Calculations on Br6 Ca1 Np1 Rb1 (space group P-31c, trigonal) with r2SCAN+U yield a volume of 40.5 Å³/atom. With r2SCAN, we obtain for As1 Ni5 Zn2 (space group I4/mmm, tetragonal) a volume of 11.4 Å³/atom. Calculations on Mn1 Rh2 Se2 Te2 (space group C2/m, monoclinic) with r2SCAN yield a volume of 21.6 Å³/atom. Calculations on NbFe6P4 (space group P-6m2) with r2SCAN yield a volume of 11.7 Å³/atom. With r2SCAN, we obtain for Cr2 Mo1 V3 (space group P4/mmm, tetragonal) a volume of 13.3 Å³/atom. With r2SCAN+rVV10, we obtain for C26H26Br2O2P2 (space group P-1, triclinic) a volume of 10.4 Å³/atom. With r2SCAN, we obtain for C2 Ti1 Zr1 (space group R-3m, rhombohedral) a volume of 11.6 Å³/atom. With r2SCAN, we obtain for Cu3 Zr5 (space group P4/mmm, tetragonal) a volume of 18.8 Å³/atom.